[RPBE//rev-vdW-DF2] the reaction MoCp2* + O* → Mo(cyclo[CCHCHCHCH])(Cp)* + OH* on Mo(111): activation energy relative to the separately adsorbed reactants = 0.99 eV
[RPBE//rev-vdW-DF2] the reaction PhEt* + O* → cyclo[C(CHCH3)CHCHCHCHCH]* + OH* on Ru(10-11), PhEt: ethylbenzene: activation energy relative to the separately adsorbed reactants = 1.43 eV